Calculated properties

1. amorphous InGaZnO4 of low density (5.53 g/cm³), In atom (bonded to 5 O; 3.22 Å from the defect) at an O vacancy holding one H (charge -1; as H on metal; the missing O was bonded to 1 Ga and 3 Zn; nearest metals Zn at 2.0 Å, Ga at 2.2 Å, Zn at 2.5 Å, Zn at 2.5 Å and Zn at 2.7 Å): DFT-r2SCAN (remark: such values missed their lab check, which had only other elements; a learned potential made the glass; it may ionize in a larger cell; metals trap two of the electrons, and in HSE06 such forms are almost never as stable as charge +1) ¹¹⁵In quadrupolar coupling constant C_Q -216 MHz, quadrupolar asymmetry parameter ηQ 0.81